- angelellite (As2Fe4O11), neutral vacant O site (site 2 of 6), supercell of 34 atoms: HISS (remark: not the ground state) computed largest E_g near the Fermi energy 3.189 eV, computed HOMO-LUMO energy gap ΔE_HL 3.189 eV, total spin moment per cell 40 μ_B, maximum local spin moment 4.212 μ_B
- iron digermanide (FeGe2), (100) film, slab thickness of about 9 Å: PBEsol+DMFT largest lasting magnetic moment of any d shell in the paramagnetic regime 0.892 μ_B, maximum equal-time d-shell moment 1.900 μ_B, effective mass enhancement 2.053
- C2HfSi (No. 186), B substitutional on Si (site 2 of 2), substituted fraction x = 1/12: r2SCAN total spin moment per cell 1 μ_B, maximum local spin moment 0.319 μ_B
- InLi2Mg (110) surface (No. 225), 11.7 Å thick film: HSE12s+SOC E_vac − E_F 3.79 eV
- AuBaSn (11-20) surface (No. 187), 9.8 Å thick film: HSE06 (remark: doubtful: it includes the strain energy of another functional's geometry) γ_surf 0.68 J/m2
- AgK4Li3S8Ti2 (No. 1): HSE06 median of the energy distribution of optical transitions 6.464 eV
- Au4Ag7Sb (C2/m): PBEsol K_0 127 GPa
- strontium arsenide (Sr3As2) (No. 71), (100) slab, 9.1 Å thick film: CHGNet 0.3.0 (machine-learned potential) γ_surf 0.57 J/m2
- Ti2MoPd (P4/mmm), Mn substituting for Mo, 1 in 8: PBEsol D(E) averaged from about 0.4 eV below to about 0.4 eV above E_F 0.733 states/eV per atom
- AuCu4Si (No. 12): LDA D(E) averaged from about 0.4 eV below to about 0.4 eV above E_F 0.338 states/eV per atom
- Pt2AuTe3 (P-3m1), (0001) surface, 10.2 Å film: r2SCAN D(E) averaged from about 0.2 eV below to about 0.2 eV above E_F 0.275 states/eV per atom
- Hf2PdSb3 (No. 115), Au substitutional on Pd, substituted fraction x = 1/4: r2SCAN substitution energy E_sub 0.31 eV
- As5B4In2Sb (No. 8): HSE06 D(E) averaged from about 0.4 eV below to about 0.4 eV above E_F 0.216 states/eV per atom
- PbZrO3 (Imma), Cu substituting for Pb, 1 in 8: PBEsol (remark: doubtful: the moment doesn't fit the electron count, so bands are partly filled on this k-mesh) computed largest E_g near the Fermi energy 2.124 eV, computed HOMO-LUMO energy gap ΔE_HL 0.000 eV
- Na2GeS3 (P21/c), As substituting for S (5-fold site), 1 in 12: r2SCAN substitution energy E_sub 2.52 eV
- titanium(III) oxide (Ti2O3) (No. 71), N substitutional on O (site 1 of 2), substituted fraction x = 1/27: r2SCAN substitution energy E_sub 1.94 eV